hexagonal ReMo$_{3}$S$_{6}$Se$_{2}$ (P$\bar{6}$m2, No. 187), uniaxial ε_[1$\bar{1}$00] = +1.5%, ε$_{⊥}$ = 0 by PBE+D3(BJ) → mean density of states in a window of roughly ±0.4 eV centred on E$_{F}$ 0.238 states/eV per atom, spin polarisation near the Fermi level 18.63 %, maximum atom-resolved spin moment 0.319 Bohr magnetons, strain energy 1.871 meV/atom, axial stress under uniaxial loading (tensile positive) 2.252 GPa
monoclinic SnW$_{3}$S$_{6}$Se$_{2}$ (Pm, No. 6), +3% (001) biaxial strain by PBE+D3(BJ) → mean density of states in a window of roughly ±0.4 eV centred on E$_{F}$ 0.186 states/eV per atom, strain energy 22.10 meV/atom, mean biaxial stress (tension positive) 5.898 GPa